First-principles data

PBEsol run on Y10Ga3As3 [P-62m] finished: density of states within about 0.4 eV of the Fermi energy = 0.782 states/eV per atom
MS1 run on Pd3NiSi4 [Pm], Ge substituting for Si (site 2 of 4), 1 in 16 finished: density of states within about 0.4 eV of the Fermi energy = 0.285 states/eV per atom
PBEsol run on ScAlTe3 [R-3] finished: G_H = 22.98 GPa, Hill-averaged Young's modulus = 57.96 GPa, single-crystal elastic constant C11 = 70.64 GPa, single-crystal elastic constant C12 = 23.07 GPa, single-crystal elastic constant C13 = 25.68 GPa, single-crystal elastic constant C33 = 73.78 GPa
SevenNet-l3i5 (machine-learned potential) run on ordered Hf2CoNiSi0.5Ge3.5 [Cm] finished: E_form = -0.43 eV atom⁻¹
HSE06+D3(BJ) run on TaMoSSe3 [P3m1], P substitutional on S (next to 3 Mo), sublattice concentration 1/6 finished: density of states within about 0.4 eV of the Fermi energy = 0.351 states/eV per atom
PET-OMat-S (machine-learned potential) run on CaLa2CBi [P4/mmm] finished: single-crystal elastic constant C44 = 37.62 GPa, Poisson's ratio (Voigt–Reuss–Hill average) = 0.215
HSE06 run on Pd2TeSeO6 [Cm] finished: calculated band gap = 2.55 eV
HISS+SOC run on ordered Cd0.2Zn0.8Se0.8Te0.2 (11-20) surface [R3m], slab thickness = 8.2 Å finished: calculated smallest direct gap = 2.652 eV